Simulation summary

beryllium oxide (BeO) (space group P6$_{3}$mc, No. 186), wurtzite structure, in tension along [0001], other stresses relaxed / r²SCAN / lowest phonon frequency (over a small supercell's wavevectors without the translations, negative if imaginary, at 8.8% tensile strain): 6.40 THz
RuSi (space group Pm-3m), in tension along [211], other stresses relaxed / r²SCAN / lowest phonon frequency (over a small supercell's wavevectors without the translations, negative if imaginary, at 5% tensile strain): 2.67 THz
rhodium silicide (RhSi) (space group P2$_{1}$3, No. 198), B20 structure, in shear on (001) along [010], other stresses relaxed / r²SCAN / lowest phonon frequency (of the zone-centre optical modes, negative if imaginary, at 14% shear strain): 2.83 THz
PtAl2 (space group Fm-3m), fluorite-type structure, under a constant hydrostatic tension of 2 GPa, in tension along [111], other stresses relaxed, stress and strain counted from the hydrostatic state / r²SCAN / lowest phonon frequency (over a small supercell's wavevectors without the translations, negative if imaginary, at 15% tensile strain): 0.69 THz
strontium fluoride (SrF$_{2}$) (space group Fm-3m, No. 225), fluorite-type structure, in shear on (001) along [100], other stresses relaxed / r²SCAN / lowest phonon frequency (over a small supercell's wavevectors without the translations, negative if imaginary, at 21% shear strain): 1.87 THz / lowest phonon frequency (over a small supercell's wavevectors without the translations, negative if imaginary, at 24.5% shear strain): 1.05 THz
gallium antimonide (GaSb) (space group F-43m, No. 216), under a constant hydrostatic tension of 2 GPa, in tension along [100], other stresses relaxed, stress and strain counted from the hydrostatic state / r²SCAN / lowest phonon frequency (over a small supercell's wavevectors without the translations, negative if imaginary, at 25% tensile strain): 1.33 THz
aluminum arsenide (AlAs) (space group F-43m, No. 216), under a constant hydrostatic tension of 2 GPa, in tension along [111], other stresses relaxed, stress and strain counted from the hydrostatic state / r²SCAN / lowest phonon frequency (over a small supercell's wavevectors without the translations, negative if imaginary, at 15% tensile strain): 2.75 THz
hafnium diboride (HfB$_{2}$) (space group P6/mmm, No. 191), AlB2-type structure, in tension along [2-1-10], other stresses relaxed / r²SCAN / lowest phonon frequency (over a small supercell's wavevectors without the translations, negative if imaginary, at 7.5% tensile strain): 3.98 THz / lowest phonon frequency (over a small supercell's wavevectors without the translations, negative if imaginary, at 10% tensile strain): 3.71 THz